Computed values

| Compound | Space group | Theory | ΔHf [eV per atom] |
|---|---|---|---|
| cadmium metagermanate | C2/c | DFT (r2SCAN) | -1.6 |
| CsNaAgCl3 | P2_1/m | r²SCAN+rVV10 | -1.7 |
| BaAuF4 | I4/mcm | DFT (r2SCAN) | -2.6 |
| RhBe | Pm-3m | DFT (r2SCAN) | -0.6 |